Simulation summary

compound; symmetry; method; volume [Å³ per atom]
Ti2TaMoRh2; P4mm; DFT-r2SCAN; 15.6